Simulation summary

r2SCAN gives AuScS₂ (R3̄m) a field gradient Vzz (Au) of -47.1 ×10²¹ V/m², a field gradient's asymmetry (Au) of 0.00, a quadrupole coupling size (Au) of 623 MHz and a highest NQR line (Au) of 312 MHz. r2SCAN predicts that Ag₂BeGeS₄ (I4̄) has a rms displacement at 298 K (Ag, c) of 0.167 Å, a rms displacement at 298 K (Ag, perpendicular to c) of 0.151 Å, a rms displacement at 298 K (Be, c) of 0.108 Å, a rms displacement at 298 K (Be, perpendicular to c) of 0.107 Å, a rms displacement at 298 K (Ge, c) of 0.091 Å and a rms displacement at 298 K (Ge, perpendicular to c) of 0.091 Å.